Calculations on the band of the antisymmetric As-H stretch of AsH2 bonded to Ge (one mode per cell) at the reacting site after the step AsH3(g) → AsH2* + H* (at the two atoms of one dimer (bare Ge and bare Ge)) on Ge(001)-2×1 surface without adsorbates (2.6 nm² cell) with DFT (PBEsol) (remark: not checked against measurements; the product may have lower forms) yield an infrared intensity (per cell, field normal to the surface) of 3.5 km/mol.

With DFT (PBEsol), we obtain for the band of the bend of OH bonded to Hf and Si (one mode per cell) at the reacting site before the step O-HfCl3* + MeNH2 → O-HfCl2(NHMe)* + HCl (earlier: HfCl4 binds at O-H and loses Cl as HCl) on OH-terminated α-cristobalite SiO<sub>2</sub>(101) with 4.9 single Si-OH groups per nm² (1.6 nm² cell) (remark: not checked against measurements) an infrared intensity (per cell, field normal to the surface) of 110 km/mol.

With DFT (PBEsol), we obtain for the band of the rock of CH3 bonded to C (mixed with the twist of CH2 bonded to C and S; rock of CH2 bonded to C and S; one mode per cell) at the reacting site after the step OH* + EtSH → SEt* + H2O on hydroxylated monoclinic HfO<sub>2</sub>(-111) slab carrying 2.3 bridging and 2.3 terminal OH groups per square nanometer (1.3 nm² cell) (remark: not checked against measurements; the product may have lower forms; rough, from few k-points) an infrared intensity (per cell, summed over both in-plane directions) of 0.4 km/mol.

With DFT (PBEsol), we obtain for the band of the symmetric Si-Cl stretch of Cl bonded to Si (mixed with the Si-Si stretch of Si bonded to three Cl and Si; motion of the slab's own bonds; one mode per cell) at the reacting site after the step Si-H* + SiCl4 → Si-SiCl3* + HCl on Si(100)-(2×1), with one H on each dimer atom (1.2 nm² cell) (remark: not checked against measurements; the product may have lower forms; less sure, as it couples to atoms that were held; rough, from few k-points) an infrared intensity (per cell, summed over both in-plane directions) of 3.0 km/mol.

With DFT (PBEsol), we obtain for the band of the symmetric Ir-N stretch of N bonded to two C and two Ir (mixed with the torsion of CH3 bonded to N; motion of the slab's own bonds; one mode per cell) at the reacting site after the step SiMe3* → SiMe2* + Me* (earlier: SiMe3(NMe2) dissociates at its bond to NMe2) on clean (111) surface of iridium (1.0 nm² cell) (remark: not checked against measurements; the product may have lower forms) an infrared intensity (per cell, field normal to the surface) of 0.5 km/mol.

With rev-vdW-DF2, we obtain for the band of the symmetric C-H stretch of CH3 bonded to Si (the higher in wavenumber of 2 such; one mode per cell) at the reacting site after the step O-H* + O-SiMe2(NMe2)* → (O)2SiMe2* + HNMe2 (earlier: SiMe2(NMe2)2 binds at O-H and loses NMe2 as HNMe2) on a-InGaZnO<sub>4</sub> surface at a coverage of 6.9 OH/nm² (1.2 nm² cell) (remark: not checked against measurements; one small patch, and a learned potential made the glass; the product may have lower forms) an infrared intensity (per cell, field normal to the surface) of 3.9 km/mol.

Calculations on the band of the bend of NH bonded to two Si (the lower in wavenumber of 2 such; one mode per cell) at the reacting site after the step N-H* + MoF6 → N-MoF5* + HF on β-Si<sub>3</sub>N<sub>4</sub>(0001) with surface densities of 6.0 nm⁻² for NH<sub>2</sub> and 6.0 nm⁻² for NH (1.5 nm² cell) with r2SCAN+rVV10 (remark: not checked against measurements; other bonds also changed, which the equation doesn't show; the product may have lower forms) yield an infrared intensity (per cell, field normal to the surface) of 0.1 km/mol.

With r2SCAN+rVV10, we obtain for the band of the symmetric Ti-F stretch of F bonded to three Ti (mixed with the motion of the slab's own bonds; the lower in wavenumber of 2 such; 11 modes per cell) on TiN(111), with a full layer of F in the places of the next N (0.9 nm² cell) (remark: not checked against measurements; an idealized termination; less sure, as it couples to atoms that were held) an infrared intensity (per cell, field normal to the surface) of 0.1 km/mol.

Calculations on the band of the N-H stretch of hydrogen-bonded NH2 bonded to Ga (one mode per cell) at the reacting site after the step N-H* + SiMe3(NMe2) → N-SiMe3* + HNMe2 on NH<sub>2</sub>/H-terminated GaN(10-10) (one NH<sub>2</sub> on each surface Ga, one H on each surface N) (1.0 nm² cell) with DFT (PBEsol) (remark: not checked against measurements; another conformer than in r2SCAN+rVV10; the product may have lower forms; rough, from few k-points) yield an infrared intensity (per cell, summed over both in-plane directions) of 390 km/mol.

Calculations on the band of the rock of CH3 bonded to Ga (the lower in wavenumber of 2 such; 3 modes per cell) at the reacting site after the step GaMe3 → GaMe2* + Me* on clean (0001) surface of ruthenium (1.0 nm² cell) with rev-vdW-DF2 (remark: not checked against measurements; the product may have lower forms) yield an infrared intensity (per cell, field normal to the surface) of 0.4 km/mol.

With rev-vdW-DF2, we obtain for the band of the antisymmetric C-H stretch of CH3 bonded to Si (the higher in wavenumber of 2 such; 2 modes per cell) at the reacting site after the step O-H* + O-SiMe2(NMe2)* → (O)2SiMe2* + HNMe2 (earlier: SiMe2(NMe2)2 binds at O-H and loses NMe2 as HNMe2) on hydroxylated α-Al2O3(0001), with 15.3 bridging OH per nm² (1.4 nm² cell) (remark: not checked against measurements; the product may have lower forms) an infrared intensity (per cell, field normal to the surface) of 4.9 km/mol.

Calculations on the band of the bend of CH bonded to two C and Ru (mixed with the C-C stretch of CH bonded to two C and Ru; the highest in wavenumber of 6 such; 2 modes per cell) at the reacting site after the step RuCp2 → Ru(C5H5)* + C5H5* on clean (110) surface of molybdenum (1.1 nm² cell) with r2SCAN+rVV10 (remark: not checked against measurements; the product may have lower forms) yield an infrared intensity (per cell, field normal to the surface) of 0.0 km/mol.

With DFT (PBEsol), we obtain for the band of the Al-C stretch of CH3 bonded to Al (mixed with the rock of CH3 bonded to Al; one mode per cell) at the reacting site after the step AlMe3 → AlMe2* + Me* on bare Rh(111) (1.0 nm² cell) (remark: not checked against measurements; the product may have lower forms) an infrared intensity (per cell, field normal to the surface) of 27 km/mol.

Calculations on the band of the rock of CH3 bonded to C (mixed with the rock of CH2 bonded to C and N; one mode per cell) at the reacting site after the step Si-H* + Hf(NEtMe)4 → Si-Hf(NEtMe)3* + HNEtMe on H-passivated Si<sub>0.5</sub>Ge<sub>0.5</sub>(100)-2×1 surface with one H atom per dimer atom (1.2 nm² cell) with rev-vdW-DF2 (remark: not checked against measurements; one random arrangement of the alloy; the product may have lower forms) yield an infrared intensity (per cell, field normal to the surface) of 0.2 km/mol.